DFT results

| Compound | System | Theory | Remark | Result |
|---|---|---|---|---|
| adsorbed MoOF2 on Mo(111) | - | RPBE//rev-vdW-DF2 | the same calculation in rev-vdW-DF2 missed its lab check on binding energies | ΔG of adsorption at 200 °C and a pressure of 10 Pa, harmonic adsorbate model -3.14 eV; ΔG of adsorption at 300 °C and a pressure of 10 Pa, harmonic adsorbate model -2.84 eV; ΔG of adsorption at 400 °C and a pressure of 10 Pa, harmonic adsorbate model -2.54 eV |
| aqueous species HfCl5(H2O)⁻ | octahedral, singlet | B3LYP-D4/C-PCM with no outer waters | - | smallest bond length between Hf and Cl 2.427 angstrom; greatest distance from Hf to a bonded Cl atom 2.482 angstrom; bond length R(Hf–OH₂) 2.265 angstrom |